DFT results

| crystal | symmetry | system | theory | remark | result |
|---|---|---|---|---|---|
| loss of a neutral Al atom on electron ionization of gaseous Al(SH) to leave SH⁺ and 2 free electrons | - | - | PBE0-D3(BJ)//ωB97X-D3(BJ) | not checked against measurements | 0 K thermochemical threshold energy 14.18 eV |
| HF-adsorbed α-cristobalite SiO2(101) (0.6 molecules/nm² on a surface already bearing 4.9 F/nm²) | - | A = 1.63 nm² per surface cell | r²SCAN+rVV10 | a rebuilt layer, which a real surface needn't reach | mean net atomic charge (Bader) before modification, surface Si that gains 1 added F neighbours 3.36 e; mean QTAIM (Bader) atomic charge of surface Si in the modified surface, 1 added F attached 3.37 e; avg. Si-O back bond length, surface before modification, intact bonds, surface Si with 1 added F 1.614 angstrom; mean Si–O back-bond length after modification, intact back bonds of surface Si bonded to 1 added F 1.608 angstrom |
| otherwise clean 2×1-reconstructed Si(001) under an in-plane strain of +1.5% | - | reaction SiH2* → SiH* + H* (decomposition of an adsorbed fragment; the group's H moves to a surface Si atom that is bonded to its site) bridging neighbouring atoms of two dimers in one row (Si and Si), lateral cell area of 2.44 nm² | r²SCAN+rVV10 | not checked against measurements; a bare dimer is flat rather than buckled in some state; on this stretched face a flat dimer may be lower | best-site reaction energy to the product, among the sites sampled -0.40 eV |
| amorphous InGaZnO4 of low density (5.24 g/cm³) | - | O atom (bonded to 2 In, 1 Ga and 1 Zn; 3.96 Å from the defect) at interstitial H (charge -1; as a hydroxyl; nearest metals Zn at 2.5 Å, In at 2.7 Å, In at 2.7 Å, Zn at 3.1 Å and In at 3.3 Å) | HSE06 on r²SCAN geometries | such values missed their lab check; a learned potential made the glass; it may ionize in a larger cell; metals trap two of the electrons, and in HSE06 such forms are almost never as stable as charge +1; includes a lasting rearrangement of the glass | oxygen-17 quadrupolar coupling C_Q -1.84 MHz |
| an isolated pair of neutral Al and Ta atoms | - | lowest electronic state found, spin-unrestricted | scalar-relativistic r²SCAN | - | total spin squared ⟨S²⟩ at an interatomic distance of 1.2 Å 2.10; total spin squared ⟨S²⟩ at an interatomic distance of 1.3 Å 2.02; total spin squared ⟨S²⟩ at an interatomic distance of 1.4 Å 2.02; total spin squared ⟨S²⟩ at an interatomic distance of 1.5 Å 2.02; total spin squared ⟨S²⟩ at an interatomic distance of 1.6 Å 2.02; total spin squared ⟨S²⟩ at an interatomic distance of 1.8 Å 2.04 |
| HfO2(-111) (monoclinic, initially bare) after O → S substitution at 3.1 nm⁻² | - | A = 1.31 nm² per surface cell | r²SCAN+rVV10 | - | no. of broken back bonds (whole cell) 0.0 |
| the reaction MoO2Br2* + Si* → MoO2Br* + SiBr* on Mo(111) | - | - | harmonic transition-state theory on RPBE//rev-vdW-DF2 | a reactant or product has no intact minimum | log10 of the forward rate coefficient in s⁻¹ per surface site at 200 °C, for unit coverages of the reactants 3.6; log10 of the forward rate coefficient in s⁻¹ per surface site at 300 °C, for unit coverages of the reactants 5.1; log10 of the forward rate coefficient in s⁻¹ per surface site at 400 °C, for unit coverages of the reactants 6.2 |
| reaction RuO(cymene)* → Ru(cymene)* + O* on Ru(10-15) | - | cymene: p-cymene | RPBE//rev-vdW-DF2 | this method puts whole depositions too far uphill; a bond is so stretched that an adsorbate may be little more than its pieces | energy of reaction with all species adsorbed separately -0.58 eV |
| ion-pair production in the gas phase (e + CrCl2 → CrCl⁺ + Cl⁻ + e) | - | - | PBE0-D3(BJ)//ωB97X-D3(BJ) | not checked against measurements | 0 K thermochemical threshold energy 8.56 eV |
| pre-reaction complex of the gas-phase protolysis TiCl4 + HN(CH3)2 → Ti(N(CH3)2)Cl3 + HCl | - | multiplicity: singlet | r²SCAN-D4//ωB97X-D3(BJ) | not checked against measurements | H_rel (298 K, separated reactants as zero) -77.1 kJ/mol |
| AlN | P63mc | ordered alloy with gallium at a site fraction x = 1/2 on the aluminum sublattice, wurtzite-type, uncharged AlGaN2 cell in space group P3m1 with full (0001) monolayers of Ga, [0001] tensile loading with all other stresses relaxed to zero | r2SCAN | - | smallest gallium–nitrogen separation at maximum stress between atoms that were neighbours at zero strain 1.94 angstrom; maximum Ga–N bond length at peak stress (bonds as defined in the unstrained crystal) 2.31 angstrom; smallest aluminum–nitrogen separation at maximum stress between atoms that were neighbours at zero strain 1.9 angstrom; maximum Al–N bond length at peak stress (bonds as defined in the unstrained crystal) 2.17 angstrom |
| C3≡Si• dangling bond near the SiO2/4H-SiC polar-face interfaces, model 3 | - | 0.6 Å into the 4H-SiC from interface 1, the Si face, (0001), of 4H-SiC against SiO2, total charge 0, reaction: Si• + H2 → Si-H + H | RPBE | one path at one site in one model; the released atom ends up bonded, not free; the reactants have a lower arrangement; the same calculation in HSE06 missed its lab check | activation barrier in the forward direction 0.29 eV; reaction energy (negative = exothermic) -1.57 eV |
| W on In's site with added H near the interface of amorphous Al2O3 on bixbyite In2O3(001) | - | 0.9 Å into the bixbyite In2O3 from interface 1 | HSE06 | one site in one model; one charge is only metastable; the passivant doesn't stay bonded at the defect; its depth differs with its charge; this method missed its lab check | +3/+2 thermodynamic transition level with respect to the VBM of bixbyite In2O3 3.97 eV; +3/+1 thermodynamic transition level with respect to the VBM of bixbyite In2O3 3.38 eV; +2/+1 thermodynamic transition level with respect to the VBM of bixbyite In2O3 2.78 eV |
| the gas-phase reaction ZnBr → Zn + Br | - | - | ωB97M-V//PBE0-D3(BJ) | - | bond dissociation enthalpy at 298 K 152.1 kJ/mol; reaction free energy at 298 K and 1 bar 128 kJ/mol; reaction free energy at 500 K and 1 bar 112 kJ/mol; reaction free energy at 700 K and 1 bar 95 kJ/mol |
| step in which adsorbed NH3 and adsorbed I react to give adsorbed NH2 and adsorbed HI on N/Ti-terminated TiN(100) | - | - | harmonic transition-state theory on r²SCAN+rVV10//rev-vdW-DF2 | the same calculation in rev-vdW-DF2 missed its lab check on barriers; a lower minimum lies just before the saddle | log10 of the forward rate coefficient in s⁻¹ per surface site at 200 °C, for unit coverages of the reactants -7.9; log10 of the forward rate coefficient in s⁻¹ per surface site at 300 °C, for unit coverages of the reactants -4.2; log10 of the forward rate coefficient in s⁻¹ per surface site at 400 °C, for unit coverages of the reactants -1.6 |